First-principles data

trigonal Cr₂CCl₂ (space group P3̄m1) was studied in r2SCAN+rVV10, where its computed excess of a free layer's least direct gap over its band gap equals 0.04 eV, its depth of a free layer's highest filled level below the vacuum's equals 5.64 eV, its step in the vacuum level across a free layer equals 0.00 eV, its computed excess of a free layer's band gap over the crystal's equals 0.09 eV and its net moment of a free layer equals 0 μB per nm².

orthorhombic monoamminelithium chloride (space group Pmn2₁) was studied in r2SCAN+rVV10, where its computed excess of a free layer's least direct gap over its band gap equals 0.00 eV, its depth of a free layer's highest filled level below the vacuum's equals 5.90 eV, its step in the vacuum level across a free layer equals 0.00 eV, its computed excess of a free layer's band gap over the crystal's equals -0.41 eV and its net moment of a free layer equals 0 μB per nm².

La2GeBr2 (space group R-3m) was studied in vdW-DF-cx, where its computed excess of a free layer's least direct gap over its band gap equals 0.02 eV, its depth of a free layer's highest filled level below the vacuum's equals 4.81 eV, its step in the vacuum level across a free layer equals 0.00 eV, its computed excess of a free layer's band gap over the crystal's equals 0.03 eV and its net moment of a free layer equals 0 μB per nm².

tetragonal ditellurium bromide (space group I4/mmm) was studied in rev-vdW-DF2, where its computed excess of a free layer's least direct gap over its band gap equals 0.00 eV, its depth of a free layer's highest filled level below the vacuum's equals 5.66 eV, its step in the vacuum level across a free layer equals 0.00 eV, its computed excess of a free layer's band gap over the crystal's equals 0.39 eV and its net moment of a free layer equals 0 μB per nm².

monoclinic BeBrF (space group P2₁/c) was studied in r2SCAN+rVV10, where its computed excess of a free layer's least direct gap over its band gap equals 0.00 eV, its depth of a free layer's highest filled level below the vacuum's equals 7.82 eV, its step in the vacuum level across a free layer equals 0.00 eV, its computed excess of a free layer's band gap over the crystal's equals 0.54 eV and its net moment of a free layer equals 0 μB per nm².

Within r2SCAN+rVV10, monoclinic PdRhSe₂Br₂ (space group C2/m) is found to have a computed excess of a free layer's least direct gap over its band gap of 0.17 eV, a depth of a free layer's highest filled level below the vacuum's of 6.05 eV, a step in the vacuum level across a free layer of 0.00 eV, a computed excess of a free layer's band gap over the crystal's of 0.21 eV and a net moment of a free layer of 0 μB per nm².

Within r2SCAN+rVV10, rhombohedral NbTeCl (space group R3m) is found to have a computed excess of a free layer's least direct gap over its band gap of 0.33 eV, a depth of a free layer's highest filled level below the vacuum's of 4.71 eV, a step in the vacuum level across a free layer of 0.43 eV, a computed excess of a free layer's band gap over the crystal's of 0.20 eV and a net moment of a free layer of 0 μB per nm².

AcHCl2 (space group P63/mmc) was studied in rev-vdW-DF2, where its computed excess of a free layer's least direct gap over its band gap equals 0.34 eV, its depth of a free layer's highest filled level below the vacuum's equals 7.48 eV, its step in the vacuum level across a free layer equals 0.00 eV, its computed excess of a free layer's band gap over the crystal's equals 0.14 eV and its net moment of a free layer equals 0 μB per nm².

Within rev-vdW-DF2, Ge2N2ICl (space group Pc) is found to have a computed excess of a free layer's least direct gap over its band gap of 0.00 eV, a depth of a free layer's highest filled level below the vacuum's of 6.56 eV, a step in the vacuum level across a free layer of 0.00 eV, a computed excess of a free layer's band gap over the crystal's of 0.38 eV and a net moment of a free layer of 0 μB per nm².

Within rev-vdW-DF2, alpha-caustic soda is found to have a computed excess of a free layer's least direct gap over its band gap of 0.00 eV, a depth of a free layer's highest filled level below the vacuum's of 4.29 eV, a step in the vacuum level across a free layer of 0.00 eV, a computed excess of a free layer's band gap over the crystal's of -0.40 eV and a net moment of a free layer of 0 μB per nm².

Within rev-vdW-DF2, tetragonal BaPbF₄ (space group P4/nmm) is found to have a computed excess of a free layer's least direct gap over its band gap of 0.36 eV, a depth of a free layer's highest filled level below the vacuum's of 5.80 eV, a step in the vacuum level across a free layer of 0.00 eV, a computed excess of a free layer's band gap over the crystal's of 0.08 eV and a net moment of a free layer of 0 μB per nm².

Within rev-vdW-DF2, rhombohedral ordered Cs₀.₅Na₁.₅O (space group R3̄m) is found to have a computed excess of a free layer's least direct gap over its band gap of 0.00 eV, a depth of a free layer's highest filled level below the vacuum's of 2.22 eV, a step in the vacuum level across a free layer of 0.00 eV, a computed excess of a free layer's band gap over the crystal's of -0.76 eV and a net moment of a free layer of 0 μB per nm².